ZB ZnO containing gallium dopants on 4.17% of cation sites and compensating cation vacancies at a site fraction of 2.08%, stress-free, Zn45Ga2O48 SQS supercell, one configuration
functional: HSE06 on r2SCAN+rVV10 geometries
remark: not checked against measurements
highest filled level relative to the wurtzite phase's (aligned at the anions): 0.05 eV
lowest empty level relative to the wurtzite phase's (aligned at the anions): -0.11 eV

Fe-substituted GaN in the zinc blende structure, with a Fe cation site fraction of 8.33%, stress-free, Ga44Fe4N48 SQS supercell, one configuration
functional: HSE06 on r2SCAN+rVV10 geometries
remark: not checked against measurements; an electronic state is unsure
highest filled level relative to the wurtzite phase's (aligned at the anions): 0.08 eV
lowest empty level relative to the wurtzite phase's (aligned at the anions): -0.32 eV

sphalerite-type AlN with Mg and Zr occupying 25% and 25% of the cation sublattice, respectively, stress-free, Al24Mg12Zr12N48 SQS supercell, one configuration
functional: HSE06 on r2SCAN+rVV10 geometries
remark: not checked against measurements
highest filled level relative to the wurtzite phase's (aligned at the anions): -0.29 eV
lowest empty level relative to the wurtzite phase's (aligned at the anions): -0.67 eV

rock salt Zn0.67Mg0.33O with S on 8.33% of the anion sites, stress-free, one quasi-random Zn32Mg16O44S4 cell
functional: HSE06 on r2SCAN+rVV10 geometries
remark: not checked against measurements
highest filled level relative to the wurtzite phase's (aligned at the anions): 0.66 eV
lowest empty level relative to the wurtzite phase's (aligned at the anions): 0.49 eV